Calculated properties

1. Na2PtSe2 in Cmc21, -1.2% [010] uniaxial strain: AK13 theoretical Eg 1.69 eV
2. B2NP in P-4m2, (001) plane strained biaxially by +2.4%: GW (G0W0 from PBE) theoretical Eg 1.31 eV
3. MgScAuPt in P4mm: r²SCAN theoretical Eg 0.00 eV
4. SrAg2GaSn in I4mm, on the lattice of SrAg2GaGe: vdW-DF-cx theoretical Eg 0.00 eV